Computed values

[PBEsol] Cs2TlVSe4 (I-42m), (100) surface, 4.2 Å film: surface energy σ = 0.19 J/m^2
[vdW-DF-cx] PdAu2Sn6 (C2/m), (100) surface, 10.1 Å film (remark: doubtful: it includes the strain energy of another functional's geometry): surface energy σ = 0.86 J/m^2
[r2SCAN] Ti2NbSb(110) surface (P4/mmm), film 9.7 angstroms in thickness: surface energy σ = 1.43 J/m^2
[BEEF-vdW] Ni7Si3 (C2/m), (100) surface, 17.9 Å film (remark: doubtful: it includes the strain energy of another functional's geometry): surface energy σ = 1.93 J/m^2
[TM] Ir3Ni(110) surface (Pmmm), film 8.7 angstroms in thickness (remark: doubtful: it includes the strain energy of another functional's geometry): surface energy σ = 2.81 J/m^2
[r2SCAN] Sr4S3 (R-3m), (10-11) surface, 10.9 Å film: surface energy σ = 0.88 J/m^2
[HSE12s] La5IrGa2(100) surface (Pbam), film 15.8 angstroms in thickness (remark: doubtful: it includes the strain energy of another functional's geometry): surface energy σ = 0.72 J/m^2
[HSE06] Na2LiPSe4(100) surface (I-4), film 3.6 angstroms in thickness: surface energy σ = 0.24 J/m^2
[HSE06] CoNi5 (P4/mmm), (101) surface, 9.5 Å film (remark: doubtful: it includes the strain energy of another functional's geometry): surface energy σ = 1.49 J/m^2
[optB88-vdW] HfNb2N (P4/nmm), (101) surface, 9.3 Å film (remark: doubtful: it includes the strain energy of another functional's geometry): surface energy σ = 2.49 J/m^2
[MS-B86bl] Ti3B4(010) surface (Immm), film 4.8 angstroms in thickness (remark: doubtful: it includes the strain energy of another functional's geometry): surface energy σ = 3.66 J/m^2
[HSE12s] HfTaC2(100) surface (P4/nmm), film 4.8 angstroms in thickness (remark: doubtful: it includes the strain energy of another functional's geometry): surface energy σ = 3.98 J/m^2
[r2SCAN] HgZn4Te5(100) surface (Imm2), film 4.3 angstroms in thickness: surface energy σ = 0.23 J/m^2
[PBEsol] PtAg2Cu3(110) surface (Pmmm), film 6.6 angstroms in thickness: surface energy σ = 1.31 J/m^2
[N12] Rh5Sn(010) surface (Cmmm), film 17.4 angstroms in thickness (remark: doubtful: it includes the strain energy of another functional's geometry): surface energy σ = 2.56 J/m^2
[r2SCAN+rVV10] WRu3CoSi5 (P4mm), (110) surface, 8.2 Å film: surface energy σ = 1.76 J/m^2
[SevenNet-0 (machine-learned potential)] Zr2Ni4ZnAl (P-3m1), (10-10) surface, 7.0 Å film: surface energy σ = 2.08 J/m^2
[SevenNet-l3i5 (machine-learned potential)] Au2Ag3Zn6(100) surface (C2/m), film 6.2 angstroms in thickness: surface energy σ = 0.61 J/m^2
[PET-OMat-S (machine-learned potential)] rubidium uranate(100) surface (I4/mmm), film 10.8 angstroms in thickness: surface energy σ = 0.50 J/m^2
[HSE06] TiNbAu(100) surface (P4/nmm), film 8.3 angstroms in thickness (remark: doubtful: it includes the strain energy of another functional's geometry): surface energy σ = 2.10 J/m^2
[MACE-MPA-0 (machine-learned potential)] CrIr2Rh(100) surface (I-4m2), film 5.6 angstroms in thickness: surface energy σ = 2.56 J/m^2
[SOGGA] Cd3SeTe2 (Cc), (010) surface, 20.2 Å film (remark: doubtful: it includes the strain energy of another functional's geometry): surface energy σ = 0.30 J/m^2
[r2SCAN+SOC] TaW2Mo(010) surface (Immm), film 6.7 angstroms in thickness: surface energy σ = 3.40 J/m^2
[SG4] TiTa4W5(101) surface (P4/mmm), film 9.4 angstroms in thickness (remark: doubtful: it includes the strain energy of another functional's geometry): surface energy σ = 3.60 J/m^2